Calculated properties

[MACE-MPA-0 (machine-learned potential)] Fe2Ru3Co4Ni (Pm): bulk modulus = 213 GPa
[PET-OMAD-S (machine-learned potential)] LaTaSi3 (P6_3/mmc): energy of formation = -0.61 eV/atom